Computed values

Formula, Space group, Case, Functional, e²qQ/h for ⁶⁹Ga [MHz], Voronoi spin population of the atom [electrons]
wurtzite GaN, P63mc, "complex of Fe replacing Ga and interstitial N, charge 0, spin 2, about Cs symmetry, nucleus: Ga with 4 N at 1.93 to 1.96 Å, 3.18 Å from the atom with the most spin, mean of 2 alike", PBEsol on HSE06 geometries, -4.19, 0.009